DFT results

According to HSE06 ΔSCF on r2SCAN geometries, the nearest metal to an H on metal at an O vacancy holding one H (charge +1) in amorphous In-Ga-Zn oxide (In:Ga:Zn = 2:1:3) (remark: not checked against measurements; a learned potential made the glass; some sites include a lasting rearrangement of the glass) has an In 3d XPS BE shift variability between sites where the probed atom is In (1 SD, n = 7) of 0.27 eV and a Zn 2p XPS BE shift variability between sites where the probed atom is Zn (1 SD, n = 10) of 0.26 eV.
At the r2SCAN ΔSCF level, the nearest metal to an H on metal at interstitial H (charge -1) in In2O3 with an amorphous structure (remark: not checked against measurements; a learned potential made the glass; some sites aren't minima in HSE06; some sites include a lasting rearrangement of the glass; most sites probably have a lower form) shows an In 3d XPS BE shift variability between sites where the probed atom is In (1 SD, n = 28) of 0.21 eV.
According to HSE06 ΔSCF on r2SCAN geometries, a metal with a share of the trapped electrons at an O vacancy holding one H (charge -1; with two electrons trapped on metals) in InGaZnO4 with an amorphous structure (remark: not checked against measurements; a learned potential made the glass; most sites may ionize in a larger cell; some sites aren't minima in HSE06; some sites include a lasting rearrangement of the glass; most sites are probably less stable than at charge +1) has an In 3d XPS BE shift variability between sites where the probed atom is In (1 SD, n = 50) of 0.36 eV.
According to LAK ΔSCF on r2SCAN geometries, a metal with a share of the trapped electrons at an O vacancy holding one H (charge -1; with two electrons trapped on metals) in non-crystalline In-Zn oxide of metal composition In:Zn = 5:1 (remark: not checked against measurements; a learned potential made the glass; most sites may ionize in a larger cell; some sites aren't minima in HSE06; most sites are probably less stable than at charge +1) has an In 3d XPS BE shift variability between sites where the probed atom is In (1 SD, n = 21) of 0.23 eV.